Computed values

Q: What does PET-MAD-S 1.6 (machine-learned potential) give for monoclinic Br2 Cs2 F4 Hf1 [C2/m, #12] (remark: doubtful: it relaxed to a cell whose proportions differ from the given one's by over 8%; without LO-TO splitting)?
A: The ω<sub>max</sub>(Γ) is 553 cm⁻¹.